Computed values

[r2SCAN meta-GGA] tetragonal TiTaSn (I4/mmm): mean atoms-in-molecules (AIM) basin volume for Ti = 12.4 Å³, mean atoms-in-molecules (AIM) basin volume for Ta = 18.5 Å³, mean atoms-in-molecules (AIM) basin volume for Sn = 27.5 Å³
[r2SCAN meta-GGA] tetragonal PrB4 (P4/mbm): atomic volume = 11 A^3/atom